CaBiS2F (P4/nmm); r2SCAN shifted to the HSE06 gap+SOC; long-wavelength index of refraction: 3.96; high-frequency dielectric constant: 15.7; 589 nm refractive index: 4.19; zero-frequency electronic birefringence Δn(0): 1.885; birefringence Δn at 589 nm: 1.871; photon energy at which the direct absorption coefficient reaches 1 μm⁻¹: 0.57 eV
Ba3Pd4Bi4 (Immm); r2SCAN+rVV10; spectral reflectance R(λ) at 450 nm: 38 %; spectral reflectance R(λ) at 550 nm: 39 %; spectral reflectance R(λ) at 633 nm: 45 %; spectral reflectance R(λ) at 650 nm: 45 %
Sr2RhPdGa4 (No. 38); r2SCAN meta-GGA; unscreened intraband plasma energy: 4.32 eV; lowest principal unscreened plasma frequency: 3.38 eV; lowest plasmon energy: 12.68 eV; localized surface plasmon resonance quality factor −ε1/ε2 at 633 nm: 0.76; solar absorptance of an opaque sample: 38 %; daylight transmission at 10 nm thickness: 44 %
SrPt2InSb (No. 11); r2SCAN meta-GGA; imaginary part of the interband dielectric function at 0.5 eV: 59; imaginary part of the interband dielectric function at 0.75 eV: 34; imaginary part of the interband dielectric function at 1 eV: 25; imaginary part of the interband dielectric function at 1.25 eV: 19; imaginary part of the interband dielectric function at 1.5 eV: 17; imaginary part of the interband dielectric function at 2 eV: 13
MgRh2Sn4 (No. 166); r2SCAN meta-GGA; unscreened intraband plasma energy: 5.29 eV; lowest principal unscreened plasma frequency: 3.10 eV; lowest plasmon energy: 14.52 eV; localized surface plasmon resonance quality factor −ε1/ε2 at 633 nm: 0.38; solar absorptance of an opaque sample: 38 %; daylight transmission at 10 nm thickness: 37 %
Sr2ScO4 (No. 139); r2SCAN meta-GGA; volume per atom: 15.0 Å^3/atom
Ti2Ta2NbC5 (No. 160); r2SCAN meta-GGA; ΔHf: -0.81 eV per atom
Y4Pd3Sn (Pmm2); r2SCAN meta-GGA; 5p-projected electron count per Sn site in the occupied bands: 3.1; centre of gravity of the occupied Sn 5p states with respect to the Fermi energy: -2.34 eV
CaGa2Sb2 (No. 166); r2SCAN+rVV10; rigidity modulus: 31.1 GPa; E: 77.3 GPa; Poisson's ratio (μ): 0.24; density: 5.11 g/cc; bulk modulus: 50.0 GPa; AU: 0.82
CaPdAu (No. 74); r2SCAN meta-GGA; (ρλ)_max (worst transport axis): 22.2 ×10⁻¹⁶ Ω m²
Na3ZnF6 (No. 14); r2SCAN meta-GGA; 3d-projected electron count per Zn site in the occupied bands: 9.6; normalized first moment of the occupied Zn 3d projected density of states about the VBM: -4.76 eV; 2p-projected electron count per F site in the occupied bands: 5.7; normalized first moment of the occupied F 2p projected density of states about the VBM: -1.81 eV
K2CaMnI6 (R-3); r2SCAN+U+rVV10; in-plane (ab) electron effective mass: 6.3 m₀; electron mass parallel to the c-axis: 6.0 m₀
VCr2Si6 (No. 21); r2SCAN meta-GGA; ΔHf: -0.31 eV per atom
Mg6ZnBi (Amm2); r2SCAN meta-GGA; CIELAB lightness L*: 93; CIELAB red-green coordinate a*: -1; CIELAB b*: 0.00; C*: 1
Ca2Zn3Ge (Fmmm); r2SCAN meta-GGA; width of the energy range where the principal components of Re ε differ in sign: 0.00 eV; average imaginary part of the interband relative permittivity (800–2500 nm): 34
YSc5Al4 (No. 123); r2SCAN meta-GGA (remark: metallic, and in good metals electrons carry most of the heat); κe at 300 K (Wiedemann–Franz, PBEsol): 7.8 W/m-K; Pugh's ductility index (B/G): 1.71; longitudinal sound velocity vL: 6.10 km/s; S-wave velocity VS: 3.50 km/s; Debye sound velocity vD: 3.89 km/s; Debye temperature TD: 418 K; minimum lattice thermal conductivity: 0.95 W/m-K